DFT results

* H_i in a-In-Ga-Zn-O (In:Ga:Zn = 5:1:6), in charge state +1, bonded as H–O(Zn)(In)2 with O–Zn 2.09 Å and O–In 2.32, 2.39 Å, next O 2.79 Å from H: r2SCAN meta-GGA (remark: a learned potential made the glass; this method's wavenumbers just missed their lab check) O-H stretching vibration wavenumber without anharmonic correction 3718 1/cm, O–H distance 0.968 Å, Bader charge of the hydrogen atom 0.55 e
* interstitial H in amorphous In-Ga-Zn oxide (In:Ga:Zn = 1:1:2), charge -1, as a hydroxyl whose O is bonded to Zn at 2.05 Å, In at 2.24 Å, Zn at 2.24 Å, with the next O 2.28 Å from H: r2SCAN meta-GGA (remark: a learned potential made the glass; this method's wavenumbers just missed their lab check) O-H stretching vibration wavenumber without anharmonic correction 3639 1/cm, O–H distance 0.972 Å, Bader charge of the hydrogen atom 0.57 e
* H_i in a-In-Ga-Zn-O (In:Ga:Zn = 1:3:2), in charge state +1, bonded as H–O(Ga)(Zn)2 with O–Ga 1.95 Å and O–Zn 2.00, 2.22 Å, next O 1.63 Å from H: r2SCAN meta-GGA (remark: a learned potential made the glass; this method's wavenumbers just missed their lab check) O-H stretching vibration wavenumber without anharmonic correction 2996 1/cm, O–H distance 1.003 Å, Bader charge of the hydrogen atom 0.62 e
* H interstitial defect in amorphous InGaZnO4, charge: -1, species: hydroxyl, metal neighbors of O: In 2.15 Å, Zn 2.25 Å, In 2.31 Å, H to next O: 2.1 Å: r2SCAN meta-GGA (remark: a learned potential made the glass; this method's wavenumbers just missed their lab check) O-H stretching vibration wavenumber without anharmonic correction 3555 1/cm, O–H distance 0.975 Å, Bader charge of the hydrogen atom 0.61 e
* interstitial H in non-crystalline Ga-Zn oxide of metal ratio Ga:Zn = 2:1, H in a hydroxyl, charge state q = -1, hydroxyl O attached to Zn at 1.93 Å and to Ga at 1.94 Å, next O 1.98 Å from this H: r2SCAN meta-GGA (remark: a learned potential made the glass; this method's wavenumbers just missed their lab check) O-H stretching vibration wavenumber without anharmonic correction 3592 1/cm, O–H distance 0.973 Å, Bader charge of the hydrogen atom 0.59 e
* H_i in a-In-Ga-Zn-O (In:Ga:Zn = 2:3:1), H in a hydroxyl, charge state q = -1, hydroxyl O attached to Zn at 1.99 Å and to In at 2.12 Å, next O 1.78 Å from this H: r2SCAN meta-GGA (remark: a learned potential made the glass; this method's wavenumbers just missed their lab check) O-H stretching vibration wavenumber without anharmonic correction 3322 1/cm, O–H distance 0.984 Å, Bader charge of the hydrogen atom 0.61 e
* H_i in a-In-Ga-Zn-O (In:Ga:Zn = 1:4:1), H in a hydroxyl, charge state q = -1, hydroxyl O attached to Ga at 1.88 Å and to In at 2.10 Å, next O 1.91 Å from this H: r2SCAN meta-GGA (remark: a learned potential made the glass; this method's wavenumbers just missed their lab check) O-H stretching vibration wavenumber without anharmonic correction 3522 1/cm, O–H distance 0.974 Å, Bader charge of the hydrogen atom 0.63 e
* interstitial H in non-crystalline In-Zn oxide of metal ratio In:Zn = 5:1, charge -1, as a hydroxyl whose O is bonded to In at 2.13 Å, In at 2.42 Å, In at 2.50 Å, In at 2.62 Å, with the next O 1.53 Å from H: r2SCAN meta-GGA (remark: a learned potential made the glass; this method's wavenumbers just missed their lab check) O-H stretching vibration wavenumber without anharmonic correction 2686 1/cm, O–H distance 1.014 Å, Bader charge of the hydrogen atom 0.61 e